Compound & Space group & Case & Functional & Result & lab value \\
\hline
Nb2GaC MAX phase & P63/mmc & - & DFT (PBEsol) & length of lattice vector a 3.118 Å; c-axis lattice parameter 13.47 Å & a = 3.13, c = 13.56 Å \\
Ca$_{2}$Rh & Fm$\bar{3}$m, No. 225 & - & DFT (r2SCAN) & length of lattice vector a 6.879 Å & - \\
Ba3InO & R-3m & Pb substituting for In, 1 in 7 & DFT (r2SCAN) & length of lattice vector a 7.780 Å; c-axis lattice parameter 9.536 Å; mean distance between the dopant and its 12 nearest neighbours 3.880 Å; relative change in volume per atom -0.065 % & - \\
MgPb$_{3}$S$_{6}$Sn$_{2}$ & P3m1, No. 156 & - & DFT (r2SCAN) & length of lattice vector a 4.089 Å; c-axis lattice parameter 20.28 Å & - \\